Formula	Space group	Functional	Remark	Net moment [μB/atom]
GaAl7N8	Cm	HSE06	-	0.0
Tm2S3	Pnma	r2SCAN+rVV10	4f moments left out	0.0
Li2Tl2GeTe4	Ibam	HSEsol	-	0.0
Y2SiP	Cmcm	r2SCAN+rVV10	-	0.0
Pd4Cu	I4/mmm	PBEsol	-	0.0
Sc3PtZn2	P-3m1	r²SCAN	-	0.0
MgFeGaO4	P4122	r²SCAN	-	0.0
PdSO4	C2/c	r2SCAN+rVV10	-	0.0
HfZr2Zn	Cmcm	r²SCAN	-	0.0
Cu2HgSnSe3S	Cm	r2SCAN+rVV10	-	0.0
Au3TiTe4	P-43m	r2SCAN+rVV10	-	0.0
LiGaTeS	I212121	r²SCAN	-	0.0
pyrite-type ZnSe2	Pa-3	HSE06	-	0.0
HfMoO4	Cmmm	r²SCAN	the magnetic order is undecided	0.3
NiAs-type VP	P63/mmc	r²SCAN	-	0.0
Ca2Rh3Si	R-3m	r²SCAN	-	0.0
HfZr3N4	P-3m1	r²SCAN	-	0.0
RaTi2O5	Pnma	r2SCANh	-	0.0
TaMoN	P4/nmm	PBEsol	-	0.0
Ca2In2O5	Pnma	HSE06	-	0.0
GeSeS	P21/c	r2SCAN+rVV10	-	0.0
FeRh5Ga4	P4/mmm	r²SCAN	-	0.0
ScCo	Pm-3m	r²SCAN	-	0.0
Rh2In3	P-3m1	r²SCAN	-	0.0
AgIn2AsS2	Cc	r²SCAN	-	0.0
La2Ni3Rh	R-3m	r²SCAN	-	0.0
Ag2In2TeS3	C2	r2SCAN+rVV10	-	0.0
CuCdAuSiTe4	I-4	HSE06+D3	-	0.0
ZnBeO2	Pna21	vdW-DF3-opt2	-	0.0
monazite-type LaVO4	-	HSE06+D3	-	0.0
GaMoO4	I41md	r2SCANh	-	0.0
Sr4Tl2N	I41/amd	r²SCAN	-	0.0